Crystal, Case, Theory, Remark, Result
bare Pt(111), "one impact of a neutral 14.3 eV Xe atom, incident at 45° from the normal, on a line that passes 1.08 Å from Pt at the top and 1.87 Å from Pt at the top, slab at 0 K, depths below the host's highest atom, negative above it", r2SCAN molecular dynamics, "one trajectory, not a mean", ΔE_pot(t = 1.3 fs) -0.07 eV; ΔE_pot(t = 16.5 fs) -0.11 eV; ΔE_pot(t = 30.6 fs) -0.11 eV; ΔE_pot(t = 44.8 fs) 0.02 eV; ΔE_pot(t = 59 fs) 0.66 eV; ΔE_pot(t = 73.9 fs) 2.26 eV
monolayer of MoS2, "one impact of a neutral 5 eV H atom, incident along the normal, on a line that passes 1.44 Å from S at the top and 1.89 Å from S at the top, slab at 0 K, depths below the host's highest atom, negative above it", r2SCAN molecular dynamics, "one trajectory, not a mean", ΔE_pot(t = 12.7 fs) 0.43 eV; ΔE_pot(t = 16.8 fs) 0.15 eV; ΔE_pot(t = 21.1 fs) 0.07 eV; ΔE_pot(t = 27.1 fs) 0.00 eV; ΔE_pot(t = 31.2 fs) 0.07 eV; ΔE_pot(t = 73.4 fs) 0.09 eV